Calculated properties

Task: estimate the DFT (LDA) result for Bi3S18SbSi6 [P3, #143].
Answer: theoretical band gap 1.75 eV

Task: estimate the HSE12s result for Pt4S3Se5 [Pm].
Answer: theoretical band gap 0.42 eV

Task: estimate the BLYP result for a (11-20)-oriented slab of BiISr2 (slab thickness of about 10 Å, indexed in the ordered cell, Bi atoms nearest the surface replaced with P).
Answer: theoretical band gap 1.33 eV

Task: estimate the DFT (r2SCAN) result for a B1 CTh(001) slab (d_slab = 10.6 Å).
Answer: theoretical band gap 0.00 eV
Experiment gives bulk CTh (Fm-3m) a band gap of 0 eV (a metal, no gap).

Q: What does GAM give for B2C2Sr [I4/mcm, #140]?
A: The theoretical band gap is 0.54 eV.

Task: estimate the MGGAC result for La2Y2AlGa3 [P-4m2].
Answer: theoretical band gap 0.00 eV

Task: estimate the HISS result for a 2D slab of Nb2S10Sn3 [C2/m, #12] (layer count 2) (remark: doubtful: differences from other cells or methods may come from unequal k-meshes, smearings or other settings).
Answer: theoretical band gap 0.53 eV

Q: What does HSE12+SOC give for the (100) surface of Ca2CdSb2 [Cmc21] (9.2 Å film)?
A: The theoretical band gap is 1.15 eV.

Task: estimate the HISS result for an AlInO3(11-20) slab [R3c, #161] (d_slab = 10.3 Å).
Answer: theoretical band gap 4.39 eV

Q: What does hybrid DFT (HSE06) give for a Co4GaMn3(100) slab [I4/mmm, #139] (d_slab = 7.9 Å)?
A: The theoretical band gap is 0.00 eV.

Q: What does hybrid DFT (HSE06) give for the (11-20) surface of SrPdSb [P63/mmc] (11.2 Å film)?
A: The theoretical band gap is 0.00 eV.

Task: estimate the hybrid DFT (HSE06) result for ordered Rb0.5K0.5Cl [Fm-3m, #225].
Answer: theoretical band gap 6.20 eV

Q: What does HSEsol give for a Pd3Pt5(110) slab [P4/mmm, #123] (d_slab = 9.8 Å)?
A: The theoretical band gap is 0.00 eV.

Task: estimate the rev-vdW-DF2 result for AsPSe3 [C2/m, #12].
Answer: theoretical band gap 0.57 eV

Task: estimate the hybrid DFT (HSE06) result for the (11-20) surface of InAl3As2Sb2 [P3m1] (8.5 Å film).
Answer: theoretical band gap 1.73 eV

Q: What does hybrid DFT (HSE06) give for a CaIr2Zn4(101) slab [I4/mmm, #139] (d_slab = 4.1 Å)?
A: The theoretical band gap is 0.00 eV.

Q: What does LDA (VWN) give for a PtTa(101) slab [P4/mmm, #123] (d_slab = 18.4 Å)?
A: The theoretical band gap is 0.00 eV.
Experiment gives bulk PtTa (phase not stated) a band gap of 0 eV (a metal, no gap).

Q: What does hybrid DFT (HSE06) give for a Heusler PbPd2Sc(110) slab (d_slab = 9.3 Å)?
A: The theoretical band gap is 0.00 eV.

Task: estimate the HSE06+D3 result for a 2D slab of H2S2Sr [P-3m1, #164] (layer count 2).
Answer: theoretical band gap 4.86 eV

Q: What does hybrid DFT (HSE06) give for a (11-20) film of HgZnS2 (about 8 Å thick (on the ordered crystal's own axes), with Te for the outermost S)?
A: The theoretical band gap is 2.39 eV.

Q: What does BEEF-vdW give for a (10-10)-oriented slab of Co5Fe6Ni (film thickness ~10 Å, {211}-oriented with respect to the parent cubic axes, Mo in place of the outermost Fe) (remark: doubtful)?
A: The theoretical band gap is 0.00 eV.

Q: What does DFT (PBEsol) give for the (110) surface of MnCu2Al Heusler alloy [Fm-3m] (8.3 Å film)?
A: The theoretical band gap is 0.00 eV.
Measurements on bulk MnCu2Al (Heusler, Fm-3m) find a band gap of 0 eV (metallic, no gap).

Q: What does hybrid DFT (HSE06) give for Au4PdSc [C2/m, #12]?
A: The theoretical band gap is 0.00 eV.

Q: What does hybrid DFT (HSE06) give for AgAsBaTe3 [P2_1/m, #11]?
A: The theoretical band gap is 0.54 eV.